Simulation summary

compound, system, functional, remark, result
amorphous GeS2, "one H2O molecule, at one cell's lowest site, centred 2.41 Å from the nearest atom of the undisturbed glass, closest contact H to S 2.14 Å, at rest", r²SCAN+rVV10, a learned potential made the glass; bonds of the glass change, "highest harmonic eigenfrequency of the guest with the glass immobilised 3320 cm-1; 2nd highest harmonic eigenfrequency of the guest with the glass immobilised 3210 cm-1; guest harm. vib. freq. (3rd highest, glass fixed) 1580 cm-1; 4th highest guest harmonic frequency in the frozen-host approximation 790 cm-1; 5th highest guest harmonic frequency in the frozen-host approximation 770 cm-1; 6th highest guest harmonic frequency in the frozen-host approximation 490 cm-1"
amorphous Zr2Al2O7, "one Ar atom, at one cell's lowest site, centred 2.5 Å from the nearest atom of the undisturbed glass, closest contact Ar to O 2.64 Å, at rest", r²SCAN+rVV10, a learned potential made the glass, "highest harmonic eigenfrequency of the guest with the glass immobilised 230 cm-1; 2nd highest harmonic eigenfrequency of the guest with the glass immobilised 190 cm-1; guest harm. vib. freq. (3rd highest, glass fixed) 170 cm-1"
ZrSiO₄ with an amorphous structure, "one triplet O2 molecule, at one cell's bottleneck, in a ring of 3 Zr, 2 Si and 5 O atoms, centred 1.95 Å from the nearest atom of the undisturbed glass, closest contact O to O 2.35 Å, at the transition state", r²SCAN+rVV10, a learned potential made the glass; bonds of the glass change; the search can miss sites where the gas takes an electron or reacts, "highest harmonic eigenfrequency of the guest with the glass immobilised 1530 cm-1; 2nd highest harmonic eigenfrequency of the guest with the glass immobilised 320 cm-1; guest harm. vib. freq. (3rd highest, glass fixed) 300 cm-1; 4th highest guest harmonic frequency in the frozen-host approximation 220 cm-1; 5th highest guest harmonic frequency in the frozen-host approximation 210 cm-1"
GeSe₂ with an amorphous structure, "one NH3 molecule, at the top of the barrier in one periodic cell's bottleneck, closest contact 2.62 Å between H of the gas and Se of the glass, opening centred 2.15 Å from the nearest atom of the undisturbed structure", r²SCAN+rVV10, "a learned potential made the glass; one of the path's saddles is unconfirmed, so the barrier may be too low; a lower path may be missing", 7th highest guest harmonic frequency in the frozen-host approximation 320 cm-1; 8th highest guest harmonic frequency in the frozen-host approximation 270 cm-1; 9th highest guest harmonic frequency in the frozen-host approximation 210 cm-1; 10th highest guest harmonic frequency in the frozen-host approximation 180 cm-1; 11th highest guest harmonic frequency in the frozen-host approximation 130 cm-1